Computed values

Q: What does r2SCAN+D3(BJ)-ATM give for the (11-20) surface of BP (R-3m) (4.8 Å film)?
A: The surface energy per unit area is 2.35 J/m^2.

Q: What does r²SCAN give for the (0001) surface of intermetallic Au2Cu (P-3m1) (13.4 Å film)?
A: The N(E) within ~0.2 eV of EF is 0.281 states/eV per atom.

Q: What does GGA-PBE give for a 2D slab of Sn4S3O?
A: The conduction band minimum below the vacuum level is 3.31 eV.

Q: What does r²SCAN give for the (010) surface of indium aluminum nitride (InAlN2) (Cm) (5.0 Å film)?
A: The computed energy band gap is 1.08 eV.
As measured, Al0.5In0.5N (alloy, wurtzite, P63mc) has an optical gap of 2.56 eV (film, sputtered on sapphire, degenerate n-type 10^20-10^21 cm-3, Burstein-Moss shifted).

Task: estimate the r2SCAN+SOC result for the (100) surface of Cu2TlSe2 (I4/mmm) (5.7 Å film).
Answer: N(E) within ~0.2 eV of EF 0.468 states/eV per atom

Q: What does rev-vdW-DF2 give for a neutral Sb-on-Ni antisite in Ni2SbPS6 (P31m) (30-atom cell)?
A: The average outward displacement of the defect's nearest neighbors is 0.349 Å and the maximum host-atom displacement Δr_max is 0.382 Å.

Task: estimate the r²SCAN result for the (11-20) surface of AlIn2SbAs2 (P3m1) (8.7 Å film) (remark: doubtful: it includes the strain energy of another functional's geometry).
Answer: surface energy per unit area 0.47 J/m^2

Task: estimate the GGA-PBEsol result for Ge3Sn5 (Cm) (remark: doubtful: it includes the strain energy of another functional's geometry).
Answer: formation energy 0.13 eV atom⁻¹

Q: What does PW91 give for the (100) surface of Pb3S2Se (C2/m) (19.3 Å film)?
A: The computed minimum direct energy gap is 0.466 eV.

Task: estimate the r²SCAN result for the (010) surface of orthorhombic Cu2GeSe3 (Imm2) (17.8 Å film) (remark: doubtful: it includes the strain energy of another functional's geometry).
Answer: surface energy per unit area 0.31 J/m^2

Q: What does GGA-PBEsol give for a neutral As-on-In antisite (site 3 of 3) in indium aluminum arsenide (In3AlAs4) (R3m) (32-atom cell, from the pure elements)?
A: The E_form is 1.54 eV.

Q: What does GGA-PBEsol give for iron nickel oxide (FeNi2O4) (Fd-3m) (remark: doubtful: it includes the strain energy of another functional's geometry)?
A: The formation energy is -1.04 eV atom⁻¹.